Q: What does r2SCAN give for PaPtCu in P63/mmc?
A: The E_f is -0.67 eV per atom.

Q: What does r2SCAN give for orthorhombic CuCoZrS4 in No. 74?
A: The B/G is 2.49, the longitudinal sound velocity is 5.76 km/s, the shear wave velocity is 2.94 km/s, the average acoustic velocity is 3.30 km/s, the Debye temperature θ_D is 375 K and the κ_L,min is 0.95 W/mK.

Q: What does r2SCAN+U give for NiNbO4 in I41md?
A: The E_above_hull is 110 meV atom⁻¹ and the volumetric mass density is 5.56 g/cc.

Task: estimate the r2SCAN+rVV10 result for orthorhombic KGaSb in No. 59.
Answer: ε_1 at 633 nm 7.9 and imaginary part of the dielectric function at 633 nm 15

Task: estimate the r2SCAN result for IrS2 in Pnma.
Answer: m_e* (DOS) 1.9 m₀, effective density of states for electrons at T = 300 K 6.5e+19 cm^-3, spacing of the two lowest CBs 0.00 eV, m_h* 1.3 m₀, hole density-of-states effective mass 3.2 m₀ and VB effective density of states at 300 K 1.4e+20 cm^-3

Q: What does r2SCAN give for Y2AuO4 in I4/mmm?
A: The interband ε_2 at 0.5 eV is 0.00, the interband ε_2 at 0.75 eV is 0.00, the interband ε_2 at 1 eV is 0.00, the interband ε_2 at 1.25 eV is 0.00, the interband ε_2 at 1.5 eV is 0.00 and the interband ε_2 at 2 eV is 0.03.

Q: What does r2SCAN give for triclinic CaHf15O31 in No. 1?
A: The E_f is -3.73 eV per atom.

Q: What does r2SCAN give for rhombohedral Nb3Mo3Al2 in No. 155 (remark: metallic, and in good metals electrons carry most of the heat)?
A: The electronic thermal conductivity κ_e at 300 K estimated using the Wiedemann-Franz law is 6.2 W/mK, the B/G is 2.15, the longitudinal sound velocity is 6.37 km/s, the shear wave velocity is 3.41 km/s, the average acoustic velocity is 3.81 km/s, the Debye temperature θ_D is 448 K and the κ_L,min is 1.1 W/mK.